At the r2SCAN+rVV10 level, the ligand transfer O* + SiF4 → O-SiF3* + F*, which hands F to a top Zr atom (originally bonded to 6 O) on ZrO2(-111) (monoclinic phase, bare surface) (lateral cell area of 1.33 nm²) shows a F-Zr distance of the newly formed bond in the product of 1.95 Å and a Si-O distance of the newly formed bond in the product of 1.59 Å.